Simulation summary

- Ag$_2$CuAsO$_4$ (P1): r2SCAN total magnetic moment per atom 0.0 Bohr magnetons per atom
- Zr2IrAl3 (R-3m), (01-12) surface: r2SCAN specific surface energy 2.1 J/m^2